First-principles data

| Crystal | System | Functional | Remark | Result |
|---|---|---|---|---|
| wet chemical oxidation of the Si-Si bond in silicon (cluster model SiF<sub>3</sub>-SiH(SiH<sub>3</sub>)<sub>2</sub>) by aqueous HO<sub>2</sub>⁻ | stepwise oxidation mechanism, 3 additional explicit waters, etchant concentration 1 mol/L | ωB97M-V/SMD//B3LYP-D4 | this method missed its lab check; another path, with a much lower barrier, may be taken instead | gas-phase electronic part of the Gibbs energy barrier at 25 °C 31.7 kJ/mol; continuum solvation part of the Gibbs energy barrier at 25 °C 16.7 kJ/mol; zero-point part of the Gibbs energy barrier at 25 °C -5.2 kJ/mol; thermal enthalpy part of the Gibbs energy barrier at 25 °C -0.6 kJ/mol; entropic (-TΔS) part of the Gibbs energy barrier at 25 °C 1.2 kJ/mol |
| β-Si<sub>3</sub>N<sub>4</sub> | Pd<sub>Si</sub>, charge -2, spin 1, about Cs symmetry, nucleus: N with 3 Si at 1.73 to 1.77 Å, 3.11 Å from the atom with the most spin | HSE06 | - | principal ¹⁴N hyperfine value (smallest in size) 2.77 MHz; principal ¹⁴N hyperfine value (middle in size) 2.80 MHz; principal ¹⁴N hyperfine value (largest in size) 4.55 MHz; core-polarization part of the isotropic ¹⁴N hyperfine coupling -0.41 MHz |